DFT results

At the DFT (PBEsol) level, the (10-10) facet of Zr3CoAl3Sn2 [P-62m] (12.1 Å film) shows an E_surf of 1.2 J/m^2.